Within LDA, Pb2SnTiO6 (lead tin titanium oxide) in P4/mmm (remark: doubtful) is found to have an electron band mass of 0.67 m0.